Simulation summary

tantalum gallium arsenide (Ta5Ga2As) (Fmmm) | r2SCAN meta-GGA (remark: metallic, and in good metals electrons carry most of the heat) | bulk over shear modulus 2.12 | longitudinal sound speed 4.82 km/s | transverse sound speed 2.59 km/s | mean sound speed 2.90 km/s | Debye temperature 339 K | minimum lattice thermal conductivity 0.86 W/(m K)